| Crystal | Space group | Case | Method | Electron affinity (EA) [eV] |
|---|---|---|---|---|
| Cd2 S1 Se1 (001) surface | Pmmn | 7.8 Å slab | MS-PBEl | 4.69 |
| Al2 Te5 | C2/m | two-dimensional crystal, 1-layer slab | DFT (LDA) | 3.87 |
| Ge1 Si1 (010) surface | P21/m | hydrogen-terminated film, 7.8 Å thick | DFT (PBEsol) | 3.43 |
| Mg1 Pb2 S5 Sn2 (11-20) surface | R3m | 8.0 Å slab | mBEEF | 3.13 |